Computed values

Cu4NiIr (space group P4/mmm, No. 123) / HSE06 / DOS within ~0.2 eV of E_F: 0.513 states/eV per atom
TaHf3N4 (space group Pmm2, No. 25) / HSE06 / DOS within ~0.2 eV of E_F: 0.271 states/eV per atom
NbS2 (space group R-3m, No. 166), (0001) in-plane biaxial strain of -0.5% / r2SCAN+D3(BJ) / DOS within ~0.2 eV of E_F: 0.595 states/eV per atom / avg. Fermi velocity v_F: 4.477 10⁵ m/s / energy relative to the unstrained structure: 0.576 meV per atom / average of the two in-plane principal stresses (tension taken as positive): -0.972 GPa
NbIr3 (space group Pm-3m), +2% uniaxial strain along [110] / rev-vdW-DF2 / DOS within ~0.2 eV of E_F: 0.421 states/eV per atom / avg. Fermi velocity v_F: 5.885 10⁵ m/s / energy relative to the unstrained structure: 9.341 meV per atom / σ_uniaxial (tensile > 0): 9.802 GPa